DFT results

## alpha-Si3N4 (P31c, no. 159), As on the N site, 6c site, 3-fold coordinated by silicon, average site–Si distance 1.73 Å
r2SCAN meta-GGA results
remark: this charge state isn't settled
d_min(As–Si), q = -4: 2.34 Å
off-center displacement of As (charge state -4): 2.03 Å

## sinoite (Si2ON2), As on the O site
DD-RSH-CAM results
d_min(As–Si), q = 0: 2.25 Å
off-center displacement of As (charge state 0): 1.05 Å
d_min(As–Si), q = -1: 2.18 Å
off-center displacement of As (charge state -1): 1.05 Å